DFT results

When the band of the bend of OH bonded to Si (the higher in wavenumber of 2 such; one mode per cell) at the reacting site after the step O-H* + SiMe3Cl → O-SiMe3* + HCl on amorphous SiO2 with 4.1 OH per nm² (1.5 nm² cell) is calculated with rev-vdW-DF2 (remark: not checked against measurements; one small patch, and a learned potential made the glass; the product may have lower forms), the IR intensity per cell with the field normal to the surface is 31 km/mol.